Simulation summary

cubic SrHF (strontium hydride fluoride) [F-43m, #216] / DFT-PBEsol / lowest zone-center optical phonon frequency (negative if imaginary) 218.4 cm-1 / ε∞ (isotropic average) 2.823 / n∞ (orientational average) 1.680 / ne − no 0.000
rhombohedral B1 Ga1 P2 [R3m, #160], +0.5% uniaxial strain along [0001] / DFT-PBEsol / lowest zone-center optical phonon frequency (negative if imaginary) 124.3 cm-1
cubic Ba1 Hf1 O6 Ru1 Sr1 [F-43m, #216] / MACE-MPA-0 (machine-learned potential) / lowest zone-center optical phonon frequency (negative if imaginary) -38.02 cm-1
Al2NP [R3m], -2.4% biaxial strain in the (0001) plane / PET-OMat-S+D3(BJ) (machine-learned potential) / lowest zone-center optical phonon frequency (negative if imaginary) 183.5 cm-1
L12 TaRh3 / DFT-r2SCAN / lowest zone-center optical phonon frequency (negative if imaginary) 125.6 cm-1
hexagonal Hf1 Mn2 Si2 Zr1 [P-62m, #189] / SevenNet-l3i5 (machine-learned potential) / lowest zone-center optical phonon frequency (negative if imaginary) -99.14 cm-1
rhombohedral ZnZrO3 (zinc zirconate) [R3c, #161] / DFT-PBE / lowest zone-center optical phonon frequency (negative if imaginary) 71.27 cm-1 / ε∞ (isotropic average) 5.002 / n∞ (orientational average) 2.236 / ne − no -0.034
cubic Fe4 Lu1 Tb1 [F-43m, #216] / PET-OMat-S (machine-learned potential) / lowest zone-center optical phonon frequency (negative if imaginary) 128.8 cm-1
rhombohedral S1 Sb2 Te2 [R3m, #160], at 1.5 GPa / PBE+D3 / lowest zone-center optical phonon frequency (negative if imaginary) 55.34 cm-1
Bi2 Se1 Te2, 2D form, +1.6% biaxial strain in its plane / MACE-MPA-0 (machine-learned potential) / lowest zone-center optical phonon frequency (negative if imaginary) 34.92 cm-1
rhombohedral Bi1 Sb1 Se2 Te1 [R3m, #160] / PET-OMat-S+D3(BJ) (machine-learned potential) / lowest zone-center optical phonon frequency (negative if imaginary) 44.05 cm-1
MoSi2-type Au2Al [I4/mmm], at 16 GPa / PBE+D3(BJ)-ATM / lowest zone-center optical phonon frequency (negative if imaginary) 114.2 cm-1
monoclinic Ga4 Ru3 [C2/m, #12] / DFT-PBEsol / lowest zone-center optical phonon frequency (negative if imaginary) 67.03 cm-1
Ti2SiGe [P2/m], -3.6% uniaxial strain along [100], other dimensions held / PET-OMat-S (machine-learned potential) / lowest zone-center optical phonon frequency (negative if imaginary) 102.0 cm-1
WC-type vanadium mononitride, +3% uniaxial strain along [1-100] / DFT-PBEsol / lowest zone-center optical phonon frequency (negative if imaginary) 562.3 cm-1
t-zirconium oxide, +2.4% biaxial strain in the (001) plane / DFT-PBEsol / lowest zone-center optical phonon frequency (negative if imaginary) 43.48 cm-1
hexagonal C2 Cr1 Nb1 [P-6m2, #187] / DFT-PBE / lowest zone-center optical phonon frequency (negative if imaginary) 215.3 cm-1
hexagonal Ba1 Bi1 Li1 [P-62m, #189], +2% uniaxial strain along [0001], other dimensions held / DFT-PBE / lowest zone-center optical phonon frequency (negative if imaginary) 39.51 cm-1
GaAl2AsSb2 [P3m1], -1.5% biaxial strain in the (0001) plane / SevenNet-0 (machine-learned potential) / lowest zone-center optical phonon frequency (negative if imaginary) 43.52 cm-1
3R-MoS2 [R3m], +3.6% uniaxial strain along [11-20], other dimensions held / PBE+D3(BJ) / lowest zone-center optical phonon frequency (negative if imaginary) 277.9 cm-1
TiSiC2 [P3m1], +2% biaxial strain in the (0001) plane / PET-OMat-S (machine-learned potential) / lowest zone-center optical phonon frequency (negative if imaginary) 198.7 cm-1
cubic Al1 Cu2 Ni1 [F-43m, #216], at 6 GPa / DFT-PBEsol / lowest zone-center optical phonon frequency (negative if imaginary) 188.3 cm-1
hexagonal F1 Sc1 Te3 Zn2 [P-6m2, #187] / PET-MAD-S 1.6 (machine-learned potential) / lowest zone-center optical phonon frequency (negative if imaginary) 42.14 cm-1
orthorhombic O9 Ru2 Sr3 Ti1 [Cmmm, #65] / SevenNet-0 (machine-learned potential) / lowest zone-center optical phonon frequency (negative if imaginary) -55.38 cm-1